Calculations on NaY<sub>2</sub>AgSe<sub>4</sub> (P2/m, No. 10) with HSE06 hybrid DFT yield a shortest distance from Se to its first shell of neighbours of 2.858 Å and a longest distance from Se to its first shell of neighbours of 2.990 Å.
Calculations on Be<sub>2</sub>Zn<sub>2</sub>TeSe<sub>3</sub> (Pm, No. 6) with r2SCAN meta-GGA yield a shortest distance from Se to its first shell of neighbours of 2.263 Å and a longest distance from Se to its first shell of neighbours of 2.487 Å.
With r2SCAN meta-GGA, we obtain for Rb<sub>2</sub>SeCl<sub>4</sub>IBr (I4mm, No. 107) (+1.5% shear strain between [100] and [001]) a shortest distance from Se to its first shell of neighbours of 2.422 Å and a longest distance from Se to its first shell of neighbours of 2.760 Å.
With GGA-PBEsol, we obtain for PdSe2 (Pa-3) (remark: doubtful: the k-mesh, or the interpolation on it, may be too coarse) a shortest distance from Se to its first shell of neighbours of 2.447 Å.